r2SCAN ΔSCF on r2SCAN+rVV10 geometries predicts that an O atom (in C12H14O3Y; bonded to 2 O) of the adsorbed product of the step O-Y(MeCp)2* + O3 → O-Y(MeCp)(MeCpO3)* (earlier: Y(MeCp)3 binds at O-H and loses MeCp as MeCpH) on silanol-terminated SiO2 (α-cristobalite, (101) face) with 4.9 single ≡Si–OH sites per nm² (areal coverage of 0.61 per square nanometer) (remark: not checked against measurements; the product may have lower forms; less sure, as electrons probably drifted into a level that the hole pulls down) has a core-level shift of O 1s with respect to the O bonded to 2 O in gaseous O3 of -7.46 eV and a screening contribution to the O 1s CLS vs. O bonded to 2 O in gas-phase O3 of -2.52 eV.